According to WC, orthorhombic TiMo2Co (Imm2) has a net magnetization of 0.3 μ_B/atom.
According to HSE06, tetragonal ZrNi2P2 (I4/mmm) has a density of states N(E) averaged over approximately EF ± 0.2 eV of 0.193 states/eV per atom.
At the HSE06 level, triclinic K2InBiIBr5 (P1) shows a formation energy from the elements of -1.2 eV/atom.
According to PBEsol, TaS (I41md) has an in-plane ρ0 × λ (⊥ c) of 8.695 10⁻¹⁶ Ω m² and a ρ × λ parallel to the c axis of 17.87 10⁻¹⁶ Ω m².
At the r2SCAN+rVV10 level, monoclinic Sc3BiSe4Te2 (Cm) shows a frequency of the lowest Γ-point optical mode (negative values denote imaginary frequencies) of 47.00 cm-1.
According to PBEsol, tetragonal Au3Al2 (I4/mmm) has an atomic volume of 16 A^3/atom.
At the r2SCAN+SOC level, rhombohedral ReB3 (rhenium triboride) (R-3m) shows a density of states N(E) averaged over approximately EF ± 0.2 eV of 0.320 states/eV per atom.
At the rVV10 level, hexagonal NbPtMo2S8 (P-6m2) shows a density of states N(E) averaged over approximately EF ± 0.4 eV of 0.433 states/eV per atom, a Voigt–Reuss–Hill shear modulus of 24.75 GPa, a polycrystalline Young's modulus (Hill) of 64.03 GPa, a C11 of 157.4 GPa, a C12 of 58.38 GPa and a C13 of 15.68 GPa.
At the HSE06 level, TiV2RuN4 (P-3m1) shows a calculated VBM–CBM gap of 0.0 eV.
According to r²SCAN, tetragonal Ti4AgAl5 (P4/mmm) has a room-temperature resistivity of 23 μΩ-cm.
According to r²SCAN, rhombohedral Ga2O3 (gallia) (R-3) has a Voigt–Reuss–Hill shear modulus of 94.07 GPa, a polycrystalline Young's modulus (Hill) of 241.6 GPa, a C11 of 396.6 GPa, a C12 of 157.8 GPa and a C13 of 93.41 GPa. Measurements on Ga2O3 (β, C2/m) find a shear modulus of 88 GPa (Voigt average from measured single-crystal stiffnesses) and a Young's modulus of 228 GPa (Voigt average from measured single-crystal stiffnesses).
At the HSE06 level, Ti6PtAs2 (P-62m) shows a calculated VBM–CBM gap of 0.0 eV.